Compound, Space group, Case, Theory, Remark, d_min(N–N) [Å], Shortest N–Mo distance [Å], d_min(Mo–Mo) [Å]
dimolybdenum nitride, I4_1/amd, "randomly distributed N vacancies, defect-to-lattice-site ratio 6.2:100, corresponding to 19% of the nitrogen positions", DFT (PBEsol), "the perfect host distorts too; even the perfect host changes shape in PBEsol, so it may not keep this structure", 2.77, 2.05, 2.64